Simulation summary

binary-encounter-Bethe (BEB) theory on G0W0 levels//ωB97X-D3(BJ) predicts that gaseous Sn(dmae)2 (name: bis(2-dimethylaminoethoxo)tin) (remark: not checked against measurements) has an electron-impact total ionization cross section (TICS) at 50 eV of 35.1 Å², an electron-impact total ionization cross section (TICS) at 70 eV of 37.0 Å², an electron-impact total ionization cross section (TICS) at 100 eV of 36.0 Å², an electron-impact total ionization cross section (TICS) at 200 eV of 28.5 Å², an electron-impact total ionization cross section (TICS) at 500 eV of 16.7 Å² and an electron-impact total ionization cross section (TICS) at 1000 eV of 10.1 Å².
binary-encounter-Bethe (BEB) theory on G0W0 levels//ωB97X-D3(BJ) gives gaseous IrCp(C2Me2) (name: (2-butyne)(cyclopentadienyl)iridium) (remark: not checked against measurements) an electron-impact total ionization cross section (TICS) at 50 eV of 30.4 Å², an electron-impact total ionization cross section (TICS) at 70 eV of 31.5 Å², an electron-impact total ionization cross section (TICS) at 100 eV of 30.2 Å², an electron-impact total ionization cross section (TICS) at 200 eV of 23.6 Å², an electron-impact total ionization cross section (TICS) at 500 eV of 13.7 Å² and an electron-impact total ionization cross section (TICS) at 1000 eV of 8.29 Å².